{"formula": "PuThRb2Se4", "sg": "P2/m, No. 10", "xc": "r²SCAN+rVV10", "states at the Fermi level per eV per atom of its element (Th 6d)": 0.39, "states at the Fermi level per eV per atom of its element (Th 5f)": 0.088, "states at the Fermi level per eV per atom of its element (Pu 6d)": 0.30, "states at the Fermi level per eV per atom of its element (Pu 5f)": 1.62, "states at the Fermi level per eV per atom of its element (Se 4p)": 0.026}
{"formula": "NbTaS", "sg": "P4/nmm, No. 129", "xc": "DFT (r2SCAN)", "states at the Fermi level per eV per atom of its element (Ta 5d)": 0.69, "states at the Fermi level per eV per atom of its element (Nb 4d)": 0.94, "states at the Fermi level per eV per atom of its element (S 3p)": 0.15}
{"formula": "GaPd2Sr2", "sg": "Fdd2, No. 43", "xc": "DFT (r2SCAN)", "states at the Fermi level per eV per atom of its element (Sr 4d)": 0.39, "states at the Fermi level per eV per atom of its element (Pd 4d)": 0.20, "states at the Fermi level per eV per atom of its element (Ga 4s)": 0.031, "states at the Fermi level per eV per atom of its element (Ga 4p)": 1.06}
{"formula": "Ni6Fe5V", "sg": "C2/m, No. 12", "xc": "DFT (r2SCAN)", "states at the Fermi level per eV per atom of its element (V 3d)": 0.90, "states at the Fermi level per eV per atom of its element (Fe 3d)": 0.47, "states at the Fermi level per eV per atom of its element (Ni 3d)": 0.34}